Simulation summary

According to DD-PBE0 on HSE06 geometries, Al on Ga's site next to Ca on Ga's site in wurtzite GaN [P63mc] (charge 0, spin 1/2, about C1 symmetry, nucleus: Ga with 4 N at 1.93 to 1.96 Å, 1.96 Å from the atom with the most spin) has a quadrupole coupling eQVzz/h of ⁶⁹Ga of 20.5 MHz and a net spin on the atom (in its Voronoi cell) of -0.007 electrons.